Simulation summary

We ran mBEEF on HoBi$_{2}$O$_{4}$I [P4/mmm, tetragonal] (remark: doubtful: it includes the strain energy of another functional's geometry) and found that its E$_{form}$ is -2.0 eV/atom. We ran r²SCAN on Sn$_{3}$Ge$_{3}$SeS$_{3}$Te$_{2}$ [P1, triclinic] (38% unlike-species pairs, P1 ordering) (remark: doubtful: it includes the strain energy of another functional's geometry) and found that its E − E(Cm ordering) is 0.693 meV per atom. When LaCoGe [P4/nmm, tetragonal] (biaxially strained by -0.75% in the (001) plane) is calculated with rVV10, the electronic DOS in a window of about ±0.2 eV centered on the Fermi energy is 0.623 states/eV per atom, the DOS spin polarization near E$_{F}$ is 23.05 %, the largest local spin magnetic moment μ$_{spin}$ is 0.523 μ_B, the MCA energy (positive for easy-axis anisotropy) is -0.029 meV per atom, the E$_{MCA}$/V (easy axis positive) is -0.219 MJ/m³ and the M$_{orb}$ for the most magnetic atomic species is 0.024 μ_B. When MnAg$_{5}$ [Cmmm, orthorhombic] is calculated with LDA, the electronic DOS in a window of about ±0.2 eV centered on the Fermi energy is 0.454 states/eV per atom, the DOS spin polarization near E$_{F}$ is -34.74 % and the largest local spin magnetic moment μ$_{spin}$ is 3.921 μ_B. We ran HSE06 on SnSe [I4/m, tetragonal] and found that its calculated energy band gap is 1.7 eV. Experimentally, SnSe (Pnma) has a band gap of 0.9 eV (approximate). We ran HSE06 on Ca$_{3}$NiMnO$_{6}$ [R$\bar{3}$c, rhombohedral] (biaxially strained by -3.6% in the (11$\bar{2}$0) plane) (remark: not the ground state) and found that its absorption edge at α = 10 μm⁻¹ is 4.881 eV, its R(589 nm) is 12.29 %, its refractive index n (λ = 589 nm) is 2.080, its k (589 nm) is 0.000, its refractive index n (λ = 193 nm) is 2.172 and its k (193 nm) is 0.829. We ran BEEF-vdW on Ga$_{5}$P$_{3}$Se$_{3}$ [Pmm2, orthorhombic] and found that its calculated energy band gap is 0.5 eV. When KBa$_{2}$BiO$_{5}$ [Immm, orthorhombic] ((010) biaxial strain, ε$_{∥}$ = -1.5%, ε$_{⊥}$ = 0) is calculated with DD-RSH-CAM, the calculated direct band gap is 4.738 eV. We ran PBEsol on TaVPt$_{4}$Ni$_{2}$ [C222, orthorhombic] and found that its volume is 14 A^3/atom. We ran TASK on Sn6H18F2N2Pd [C2/m] (at 6 GPa) and found that its calculated energy band gap is 1.9 eV. We ran PBEsol+DMFT on Ta$_{4}$CoFe$_{3}$ [I4/mmm, tetragonal] and found that its max. long-lived d moment (PM state) is 0.869 μ_B, its largest equal-time local magnetic moment of any d shell is 1.849 μ_B and its quasiparticle mass enhancement is 2.234. We ran LDA+U on UNCl [P4/nmm, tetragonal] ([001] axis strained uniaxially by +3%) and found that its largest local spin magnetic moment μ$_{spin}$ is 1.995 μ_B. We ran PET-OMat-S+D3(BJ) (machine-learned potential) on Mg2SnCdSe4 [C2/m] and found that its bulk modulus K is 63 GPa. When La$_{3}$Au$_{2}$Ga$_{2}$ [C2/m, monoclinic] is calculated with PBEsol, the E$_{form}$ is -0.7 eV/atom. When beta-cristobalite SiO$_{2}$ [I$\bar{4}$2d, tetragonal] is calculated with GLLB-SC, the calculated energy band gap is 10.3 eV. As measured, SiO2 (phase not stated) has a band gap of 9.0 eV (300 K). When YPd$_{2}$Ge$_{2}$ [P4/nmm, tetragonal] is calculated with PBEsol, the bulk modulus K is 128 GPa. We ran PET-MAD-S 1.6 (machine-learned potential) on CuPS3 [P-1] and found that its E$_{form}$ is -0.2 eV/atom. When CrMnAl [I4mm] is calculated with WC, the volume is 12 A^3/atom. We ran TPSS on Cd$_{2}$Mn$_{2}$SSe$_{3}$ [P1, triclinic] ([001] axis strained uniaxially by +1.2%) and found that its electron effective mass is 0.20 m_e. We ran PBEsol+DMFT on NbPt [Pmma] and found that its max. long-lived d moment (PM state) is 0.166 μ_B, its largest equal-time local magnetic moment of any d shell is 1.742 μ_B and its quasiparticle mass enhancement is 1.118. We ran BLYP on FeCo$_{2}$Rh [I4/mmm, tetragonal] and found that its electronic DOS in a window of about ±0.2 eV centered on the Fermi energy is 1.559 states/eV per atom, its average electron speed at the Fermi level is 2.384 10⁵ m/s, its DOS spin polarization near E$_{F}$ is -5.68 % and its largest local spin magnetic moment μ$_{spin}$ is 2.458 μ_B. When C$_{10}$H$_{8}$Br$_{2}$F$_{2}$N$_{2}$Pd [P$\bar{1}$, triclinic] is calculated with HISS+SOC (remark: doubtful), the orientationally averaged effective hole mass (harmonic average) is 1.690 m_e. When C14 TaCo$_{2}$ (biaxially strained by +1% in the (0001) plane) is calculated with EAM (force field), the ΔE vs. the undeformed cell is 2.431 meV per atom and the mean biaxial stress (tension positive) is 2.892 GPa. When Bi$_{5}$SnS$_{5}$ [C2/m, monoclinic] is calculated with LDA, the electronic DOS in a window of about ±0.4 eV centered on the Fermi energy is 0.376 states/eV per atom. We ran PBEsol on FeCo2Pt [P4/mmm] (remark: doubtful) and found that its MCA energy (positive for easy-axis anisotropy) is 0.017 meV per atom and its E$_{MCA}$/V (easy axis positive) is 0.232 MJ/m³. When hcp Fe [P6$_{3}$/mmc, hexagonal] ([1$\bar{1}$00] axis strained uniaxially by +3%) is calculated with r2SCAN+rVV10, the electronic DOS in a window of about ±0.2 eV centered on the Fermi energy is 1.151 states/eV per atom, the average electron speed at the Fermi level is 3.694 10⁵ m/s, the ΔE vs. the undeformed cell is 13.58 meV per atom and the uniaxial stress (tension positive) is 14.47 GPa. We ran PBEsol on Ag2Sb2MnTe6 [C2/m] and found that its bulk modulus K is 46 GPa. When V$_{8}$Zn [I4/mmm, tetragonal] ([100] axis strained uniaxially by +0.5%) is calculated with PBEsol (remark: doubtful: the average over energy may be far from the value at the Fermi level itself, and can even change the other way), the electronic DOS in a window of about ±0.2 eV centered on the Fermi energy is 1.212 states/eV per atom. When GdTe$_{2}$ [P4/nmm, tetragonal] ([001] axis strained uniaxially by -1%) is calculated with PBEsol, the strain averaged over the two transverse directions is 0.220 %. When NbPd$_{2}$Al [P4/mmm, tetragonal] is calculated with PBEsol, the electronic DOS in a window of about ±0.2 eV centered on the Fermi energy is 0.622 states/eV per atom, the average electron speed at the Fermi level is 4.730 10⁵ m/s, the G$_{H}$ is 79.44 GPa, the VRH Young's modulus is 209.8 GPa, the single-crystal elastic constant C11 is 291.2 GPa and the single-crystal elastic constant C12 is 121.8 GPa. When Hf$_{4}$AuCu$_{2}$Ga [R$\bar{3}$m, rhombohedral] is calculated with r²SCAN, the bulk modulus K is 142 GPa. We ran MS1 on TiIrSi [Pnma, orthorhombic] and found that its volume is 14 A^3/atom.